- polar Pca2₁ ZrO₂ containing Be on 3.12% of cation sites together with compensating O-site vacancies on 1.56% of O sites, (111)-oriented film at -2% biaxial strain, single Zr₃₁BeO₆₃ special quasirandom structure: HSE06 on r2SCAN+rVV10 geometries (remark: not checked against measurements) calculated VBM–CBM gap (counting any defect levels) 5.08 eV
- rutile TiO2, (100) film at +3% biaxial strain, space group Pnn2: DFT (LDA) (remark: not checked against measurements) calculated VBM–CBM gap 1.93 eV
- monoclinic ZrO₂ (P21/c) alloyed with In and Ta at 12.5% and 12.5% of the metal sites, respectively, unstressed, disorder represented by a single Zr₂₄In₄Ta₄O₆₄ quasirandom cell: HSE06 on r2SCAN+rVV10 geometries (remark: not checked against measurements) calculated VBM–CBM gap (counting any defect levels) 4.91 eV
- Y- and Ta-codoped o-Hf₀.₅Zr₀.₅O₂ (Pca2₁), Y at 6.25% and Ta at 6.25% of the cation sublattice, (001)-oriented film at 0% biaxial strain, single Hf₁₄Zr₁₄Y₂Ta₂O₆₄ special quasirandom structure: HSE06 on r2SCAN+rVV10 geometries (remark: not checked against measurements) calculated VBM–CBM gap (counting any defect levels) 5.33 eV
- wurtzite Al₀.₇₅Sc₀.₂₅N with 8.33% Ga on the cation sublattice, (0001)-oriented film at +3% biaxial strain, single Al₃₂Sc₁₂Ga₄N₄₈ special quasirandom structure: r2SCAN+rVV10 (remark: the same calculation in HSE06 missed its lab check) calculated VBM–CBM gap (counting any defect levels) 3.30 eV
- Ca-doped m-ZrO₂ (P21/c), 6.25 cat% Ca, with 3.12% compensating O vacancies, unstressed, disorder represented by a single Zr₃₀Ca₂O₆₂ quasirandom cell: DFT (r2SCAN) (remark: not checked against measurements) calculated VBM–CBM gap (counting any defect levels) 3.89 eV
- polar Pca2₁ Hf₀.₅Zr₀.₅O₂ containing Ca on 3.12% of cation sites together with compensating O-site vacancies on 1.56% of O sites, (111) thin film, in-plane biaxial strain -3%, one Zr₁₆Hf₁₅CaO₆₃ quasirandom supercell, homogeneous ferroelectric switching with the path passing through the tetragonal polymorph: HSE06 on r2SCAN+rVV10 geometries calculated VBM–CBM gap (at the transition state) 5.30 eV
- aluminum and niobium co-doped tetragonal-phase HfO₂ (P42/nmc), at 3.12% and 3.12% of cation sites, respectively, unstressed, disorder represented by a single Hf₃₀AlNbO₆₄ quasirandom cell: hybrid DFT (HSE06) (remark: not checked against measurements; the tetragonal cell is distorted, and is tetragonal only on average) calculated VBM–CBM gap (counting any defect levels) 5.18 eV
- wurtzite GaN with 33.3% Yb on the cation sublattice, no applied stress, one quasirandom Ga₃₂Yb₁₆N₄₈ supercell, lowest-energy route found for polarity inversion of 48 f.u., path unconstrained: HSE06 on r2SCAN+rVV10 geometries (remark: 4f levels left out) calculated VBM–CBM gap (at the transition state) 2.80 eV
- Pca21-phase ZrO₂ doped with 6.25% Al and 3.12% Ge (cation-site basis) and containing 1.56% compensating O vacancies (O-site basis), unstressed, disorder represented by a single Zr₂₉Al₂GeO₆₃ quasirandom cell: DFT (r2SCAN) (remark: not checked against measurements; the polar phase is strongly distorted) calculated VBM–CBM gap (counting any defect levels) 4.09 eV
- Y-substituted rutile TiO₂ (8-f.u. supercell, 2 Y_Ti, 1 oxygen vacancy), +2% biaxially strained (001) film, most stable arrangement identified, orthorhombic Imm2: DFT (LDA) (remark: not checked against measurements) calculated VBM–CBM gap 2.55 eV
- vdW heterostructure of one WS₂ layer atop two MoS₂ layers stacked AbA BaB AbA, site order bottom to top, uppercase = anion, coherently strained layers: DFT (LDA) (remark: not checked against measurements) calculated VBM–CBM gap 0.97 eV
- Al₀.₆₇Sc₀.₃₃N in the flat-layer P6_3/mmc-type hexagonal structure (planarity imposed), 8.33% of cation sites occupied by Ga, epitaxially strained to the (0001) plane of the wurtzite phase at -1% biaxial strain, single Al₂₈Sc₁₆Ga₄N₄₈ SQS: DFT (r2SCAN) (remark: the same calculation in HSE06 missed its lab check) calculated VBM–CBM gap (counting any defect levels) 1.95 eV
- (La, Ge)-codoped HfO₂ in the antipolar Pbca structure (12.5% and 6.25% cation substitution, respectively, with compensating vacancies at 3.12% of O sites), unstressed, disorder represented by a single Hf₂₆La₄Ge₂O₆₂ quasirandom cell: HSE06 on r2SCAN+rVV10 geometries (remark: not checked against measurements) calculated VBM–CBM gap (counting any defect levels) 5.40 eV
- MgO:Sr (rock salt, 4 Sr_Mg in 16 f.u.), one quasirandom arrangement, vanishing stress tensor, sp. gr. P1: r2SCAN+rVV10 (remark: not checked against measurements) calculated VBM–CBM gap 3.93 eV
- rutile polymorph of TiO₂, I4̄ film, (001) orientation, in-plane lattice interpolated 50% from unstrained toward SnO₂: HSE06 on r2SCAN+rVV10 geometries (remark: not checked against measurements; its symmetry isn't settled) calculated VBM–CBM gap 3.46 eV
- non-polar orthorhombic (Pbcn) HfO2 with Ce on 12.5% of the cation sites, with the dopants clustered on neighbouring sites, fully relaxed Hf₂₈Ce₄O₆₄ supercell: DFT (r2SCAN) (remark: not checked against measurements) calculated VBM–CBM gap (counting any defect levels) 2.38 eV
- (La, H) co-doped rutile TiO₂ (1 Ti-site La and 1 interstitial H in 16 f.u.), space group P1, fully optimized lattice, most stable atomic arrangement found: HSE06 on r2SCAN+rVV10 geometries (remark: not checked against measurements; the rutile cell is partly reconstructed; the rutile cell can't hold a distortion that may lower it) calculated VBM–CBM gap 3.49 eV
- nonpolar orthorhombic Pbcn polymorph of Hf₀.₅Zr₀.₅O₂ at an Te cation fraction of 3.12%, unstressed, disorder represented by a single Zr₁₆Hf₁₅TeO₆₄ quasirandom cell: r2SCAN+rVV10 (remark: not checked against measurements) calculated VBM–CBM gap (counting any defect levels) 3.73 eV
- polar orthorhombic (Pca21) ZrO₂ with Ce on 12.5% of the cation sites, (001)-oriented film at -2% biaxial strain, single Zr₂₈Ce₄O₆₄ special quasirandom structure: HSE06 on r2SCAN+rVV10 geometries (remark: not checked against measurements) calculated VBM–CBM gap (counting any defect levels) 3.99 eV
- monoclinic (P21/c) Hf₀.₅Zr₀.₅O₂ with Y on 6.25% and Ga on 6.25% of cation sites and compensating vacancies on 3.12% of O sites, unstressed, disorder represented by a single Hf₁₄Zr₁₄Y₂Ga₂O₆₂ quasirandom cell: DFT (LDA) (remark: not checked against measurements) calculated VBM–CBM gap (counting any defect levels) 3.81 eV
- Ruddlesden-Popper Sr2TiO4 with 4 Pb for Sr in 4 formula units, lowest arrangement found, stress-free, space group P21/m: DFT (LDA) (remark: not checked against measurements) calculated VBM–CBM gap 1.97 eV
- wurtzite Al₀.₇₅Sc₀.₂₅N with 8.33% Y on the cation sublattice, (0001)-oriented film at +3% biaxial strain, single Al₃₂Sc₁₂Y₄N₄₈ special quasirandom structure: DFT (PBEsol) (remark: the same calculation in HSE06 missed its lab check) calculated VBM–CBM gap (counting any defect levels) 2.54 eV
- orthorhombic antipolar ZrO₂ (space group No. 61, Pbca) containing yttrium on 6.25% and tantalum on 6.25% of its cation sites, unstressed, disorder represented by a single Zr₂₈Y₂Ta₂O₆₄ quasirandom cell: DFT (PBEsol) (remark: not checked against measurements) calculated VBM–CBM gap (counting any defect levels) 3.61 eV
- Pca2₁ Hf₀.₅Zr₀.₅O₂ with 6.25% Nb on cation sites and 3.12% N on anion sites, unstressed, disorder represented by a single Hf₁₅Zr₁₅Nb₂O₆₂N₂ quasirandom cell: hybrid DFT (HSE06) (remark: not checked against measurements) calculated VBM–CBM gap (counting any defect levels) 4.65 eV
- wurtzite ZnO with 33.3% Mg on the cation sublattice, (0001)-oriented film at -3% biaxial strain, single Zn₃₂Mg₁₆O₄₈ special quasirandom structure: DFT (PBEsol) (remark: the same calculation in HSE06 missed its lab check) calculated VBM–CBM gap (counting any defect levels) 1.44 eV
- rock-salt ZnO doped with 25 at.% Sr (cation basis), unstressed, disorder represented by a single Zn₃₆Sr₁₂O₄₈ quasirandom cell: HSE06 on r2SCAN+rVV10 geometries (remark: this method missed its lab check) calculated VBM–CBM gap (counting any defect levels) 3.11 eV
- the 180° domain wall on (100) in polar orthorhombic (Pca21) Hf0.5Zr0.5O2, with the tetragonal pattern reversed and the polar layers in register, cations ordered in planes that alternate along c, at +2% biaxial strain across the polar axis: HSE06 on r2SCAN+rVV10 geometries (remark: not checked against measurements) calculated VBM–CBM gap (of a single domain, on the supercell's k-mesh) 5.59 eV, calculated VBM–CBM gap (with the walls, on the supercell's k-mesh) 5.51 eV, ΔE_VBM relative to a single domain 0.03 eV, conduction band minimum relative to that of a single domain -0.05 eV
- ZnO in the flat-layer P6_3/mmc-type hexagonal structure (planarity imposed), 8.33% of cation sites occupied by Cd, unstressed, disorder represented by a single Zn₄₄Cd₄O₄₈ quasirandom cell: HSE06 on r2SCAN+rVV10 geometries (remark: this method missed its lab check) calculated VBM–CBM gap (counting any defect levels) 2.51 eV
- a bilayer of MoSSe (Se-Mo-S from the bottom) on MoSe2 in AbA BaB stacking, sites lettered from the bottom, anions in capitals, strained to a common lattice: HSE06 on r2SCAN+rVV10 geometries (remark: not checked against measurements) calculated VBM–CBM gap 1.70 eV
- 180° domain wall on (010) in polar orthorhombic (Pca21) HfO₂, with the tetragonal pattern kept and the polar layers in register: HSE06 on r2SCAN+rVV10 geometries (remark: not checked against measurements) calculated VBM–CBM gap (of a single domain, on the supercell's k-mesh) 6.12 eV, calculated VBM–CBM gap (with the walls, on the supercell's k-mesh) 6.01 eV, ΔE_VBM relative to a single domain 0.13 eV, conduction band minimum relative to that of a single domain 0.03 eV
- wz-AlN, (0001) film, +1% epitaxial strain: G0W0@r2SCAN on r2SCAN+rVV10 geometries (remark: the same calculation in HSE06 missed its lab check) calculated VBM–CBM gap 6.19 eV